Simulation summary

Within DFT (r2SCAN), trigonal VNbTaN3 (space group #143) is found to have a unit cell dimension a of 5.112 Å, a c of 5.657 Å, a density of 9.517 g/cm3 and a mean nearest-neighbour (NN) spacing of 2.050 Å.

Within DFT (r2SCAN), cubic boron nitride (space group #216) (+1.5% shear strain between [110] and [001]) is found to have a lowest zone-center optical phonon frequency (negative if imaginary) of 1019 cm-1.

Within r2SCAN+rVV10, monoclinic AlBN2 (space group #8) (+0.75% biaxial strain in the (001) plane) is found to have a mean atomic volume of 9 Å³ per atom.

Within PET-OMAD-S (machine-learned potential), MgHgTe2 (space group I-42d) is found to have a heat of formation of -0.5 eV per atom.

hexagonal Co5Nb (space group #189) was studied in DFT (r2SCAN) (remark: doubtful), where its lowest zone-center optical phonon frequency (negative if imaginary) equals 131.0 cm-1.

Within HISS+SOC, O1-nickel dioxide is found to have a calculated energy band gap of 2.6 eV.

tetragonal AgPtEuGe2 (space group #119) was studied in PBEsol+U (remark: not the ground state), where its mean atomic volume equals 20 Å³ per atom.

cubic PtSnGe (space group #216) was studied in SOGGA, where its lowest zone-center optical phonon frequency (negative if imaginary) equals 143.6 cm-1.